otherwise hydrogen-covered silicon (110) face, band of the Si-H stretch of SiH bonded to three Si (4 modes per cell) beside the reacting site before the step GaCl3(g) → GaCl2* + Cl* (at two bonded surface atoms (bare Si and bare Si)), lateral cell size 1.3 nm² by DFT-PBEsol (remark: not checked against measurements; rough, from few k-points) -> infrared intensity (per cell, summed over both in-plane directions) 280 km/mol